| formula | space group | case | method | remark | defect formation enthalpy ΔH$_f$ [eV] |
|---|---|---|---|---|---|
| TaCo intermetallic | P6$_3$/mmc, No. 194 | neutral $\mathrm{Co_{Ta}}$ center (16-fold site), cobalt-rich, 36 atoms/cell | optPBE-vdW | doubtful: it includes the strain energy of another functional's geometry | 0.07 |
| manganese tin sulfide (Mn$_3$Sn$_2$S$_2$) | R$\bar{3}$m, No. 166 | neutral $\mathrm{V_{Mn}}$ center, 28-atom host supercell, chemical potentials taken from the elemental phases | DFT (LDA) | doubtful: it includes the strain energy of another functional's geometry | 1.18 |
| Zn$_3$CdSTe$_3$ | Pmm2, No. 25 | neutral $\mathrm{V_{Cd}}$ center, 32-atom host supercell, chemical potentials taken from the elemental phases | DFT-r2SCAN | - | 2.46 |
| calcium manganese nickel arsenide (Ca$_2$MnNi$_4$As$_3$) | P$\bar{4}$m2, No. 115 | neutral $\mathrm{V_{Ni}}$ center (site 2 of 3), 30-atom host supercell, chemical potentials taken from the elemental phases | PET-OMat-S (machine-learned potential) | not the ground state | 0.75 |
| manganese nickel antimonide (Mn$_2$Ni$_9$Sb) | P4/mmm, No. 123 | neutral $\mathrm{Sb_{Mn}}$ center, 48-atom host supercell, chemical potentials taken from the elemental phases | GAM | doubtful: it includes the strain energy of another functional's geometry | -0.31 |
| Mg$_4$La$_3$ intermetallic | I4/mmm, No. 139 | neutral $\mathrm{La_{i}}$ center, lanthanum-rich, 35 atoms/cell | DFT-r2SCAN | - | 1.21 |
| Al7P4Sb3 | R3 | neutral P-on-Sb antisite, 42-atom cell, from the pure elements | DFT (LDA) | doubtful: it includes the strain energy of another functional's geometry | -0.65 |
| SnSi15 | P3m1 | neutral Si vacancy (site 8 of 15), 64-atom cell, Sn-rich | DFT-r2SCAN | doubtful: the cells may differ in a second way, such as a distortion that only some of them made, so their differences needn't come from the stated change | 3.50 |
| ZrMnPt2 | I4/mmm | neutral Mn vacancy, 32-atom cell, from the pure elements | DFT-PBEsol | - | 0.64 |
| Al$_7$InPAs$_7$ | Cm, No. 8 | neutral $\mathrm{P_{As}}$ center (site 2 of 5), 32-atom host supercell, chemical potentials taken from the elemental phases | DFT-HSE06 | doubtful: it includes the strain energy of another functional's geometry | -0.09 |
| Ga$_6$P$_2$AsSb$_3$ | P1, No. 1 | neutral $\mathrm{As_{Ga}}$ center (site 5 of 6), 24-atom host supercell, chemical potentials taken from the elemental phases | DFT-r2SCAN | - | 1.85 |
| zirconium titanium sulfide (Zr$_3$TiS$_8$) | - | neutral $\mathrm{V_{S}}$ center (next to 3 Zr) in a sheet, 36-atom host supercell, chemical potentials taken from the elemental phases | DFT-r2SCAN | doubtful: the run may have ended in a false, metastable or unconverged electronic or spin state | 3.20 |